Mg2Hg2Se3Te in R3m, +2% biaxial strain in the (11-20) plane | DFT-PBEsol | V/N 30 Å3/atom
Mg₂HgZnTe₄ (magnesium mercury zinc telluride) in I4̄2m | DFT-PBEsol | ΘD (elastic) 172.3 K
Zr₄GaZnC₂ (zirconium gallium zinc carbide) in P6̄m2 | DFT-PBEsol | V/N 17 Å3/atom
intermetallic InLa₂ in Cmcm | DFT-PBEsol | formation energy from the elements -0.3 eV atom⁻¹
Cs₂TiF₄Cl₂ in C2/m, at 3 GPa | DFT (r2SCAN) | theoretical direct gap Eg,dir 3.559 eV
ordered Sc₀.₅In₀.₅N in Cmmm | PET-OMAD-S (machine-learned potential) | K0 181 GPa
CsRbPdH4 in Pmmm | WC | frequency of the lowest Γ-point optical mode (negative values denote imaginary frequencies) 49.03 cm⁻¹
SrPt₆B₂ (strontium platinum boride) in P6/mmm | DFT-PBEsol | K0 180 GPa